formula, symmetry, system, functional, remark, result
titanium disilicide (TiSi2), "Fddd, No. 70", "S_{i} center, S takes a site of Si and pushes that atom out, under 1 bar of S2, if no compound forms", r2SCAN+rVV10 on rescaled r2SCAN geometries, not checked against measurements, "log₁₀ c_eq (dissolved S atoms per host atom, T = 100 °C) -25.2; log₁₀ c_eq (dissolved S atoms per host atom, T = 400 °C) -16.1; log₁₀ c_eq (dissolved S atoms per host atom, T = 800 °C) -11.8"
AlIr, "Pm-3m, No. 221", "S_{i} center, under 1 bar each of H2S and H2, if no compound forms", r2SCAN+rVV10 on rescaled r2SCAN geometries, "not checked against measurements; the real crystal is probably full of vacancies, unlike this ideal one; the small cell strains the interstitial, raising its energy", "log₁₀ c_eq (dissolved S atoms per host atom, T = 100 °C) -96.2; log₁₀ c_eq (dissolved S atoms per host atom, T = 400 °C) -54.3; log₁₀ c_eq (dissolved S atoms per host atom, T = 800 °C) -34.7"
scandium trialuminide (Al3Sc), "Pm-3m, No. 221", "S_{i} center, under 1 bar each of H2S and H2, if no compound forms", r2SCAN+rVV10 on rescaled r2SCAN geometries, not checked against measurements, "log₁₀ c_eq (dissolved S atoms per host atom, T = 100 °C) -30.2; log₁₀ c_eq (dissolved S atoms per host atom, T = 400 °C) -17.5; log₁₀ c_eq (dissolved S atoms per host atom, T = 800 °C) -11.5"
Rh, Fm-3m, "S trapped at a vacancy, vacancies in equilibrium, under 1 bar of S2, if no compound forms", r²SCAN, not checked against measurements, "log₁₀ c_eq (dissolved S atoms per host atom, T = 100 °C) -8.8; log₁₀ c_eq (dissolved S atoms per host atom, T = 400 °C) -6.4; log₁₀ c_eq (dissolved S atoms per host atom, T = 800 °C) -5.2"
copper (Cu), "Fm-3m, No. 225", "bound vacancy–sulfur pair, vacancies in equilibrium, under 1 bar of S2, if no compound forms", PBEsol on rescaled r2SCAN geometries, "not checked against measurements; beyond the dilute limit, so only a formal value", "log₁₀ c_eq (dissolved S atoms per host atom, T = 100 °C) -1.2"
Ir, Fm-3m, "S trapped at a vacancy, vacancies in equilibrium, under 1 bar of S2, if no compound forms", PBEsol on rescaled r2SCAN geometries, not checked against measurements, "log₁₀ c_eq (dissolved S atoms per host atom, T = 100 °C) -23.4; log₁₀ c_eq (dissolved S atoms per host atom, T = 400 °C) -14.7; log₁₀ c_eq (dissolved S atoms per host atom, T = 800 °C) -10.5"